DFT results

a-HfO2 dosed with 0.8 HCl per nm², starting from the bare surface, recoil ejection of HfCl from the surface, T = 0 K, supercell area 1.19 nm², outward normal recoil of the whole HfCl species, with its Hf atom 2.21 Å deeper than the topmost atom and 5 Hf–O bonds to the surface / r2SCAN molecular dynamics (remark: not checked against measurements; a learned potential made the glass) / est. post-escape outward K.E. of HfClO2 (recoil energy 27.74 eV) 4.22 eV